formula  system  functional  remark  result
H-covered Si(001)-2×1, strained by −3.0% in its plane  reaction H(g) + H* → H2(g) (abstraction by a radical) at a surface Si atom, 2.22 nm² cell  HSE06-D3(BJ)//r2SCAN+rVV10 with a CCSD(T) cluster correction  not checked against measurements  reaction energy from separated reactants to separated products -1.09 eV; E(adsorbed products) − E(separated reactants), before desorption -1.14 eV; desorption energy of the gas-phase product 0.05 eV
dissociation of adsorbed Al(CH$_{3}$)$_{2}$Cl into Al(CH$_{3}$)$_{2}$* and Cl* on Al-terminated Al$_{3}$Ti(110)  -  rev-vdW-DF2  this method puts whole depositions too far uphill; an adsorbate has partly split  reaction energy relative to isolated adsorbed species, without coadsorbate interactions -0.05 eV
F-covered W(110) (3.5 F atoms per nm² on the terrace)  etch step *WOF + *F → WOF2(g) (the W is an adatom, and takes F from the terrace), 1.13 nm² cell  rev-vdW-DF2//r2SCAN+rVV10  not checked against measurements  reaction energy with the products still adsorbed 0.51 eV
hydroxylated monoclinic ZrO$_{2}$ ($\bar{1}$11) surface with a bridging OH density of 4.5 nm⁻²  reaction aniline → NHPh* + H* (by N-H scission), 1.33 nm² cell  rev-vdW-DF2//r2SCAN+rVV10  not checked against measurements  energy of the adsorbed products relative to the separated reactants -0.61 eV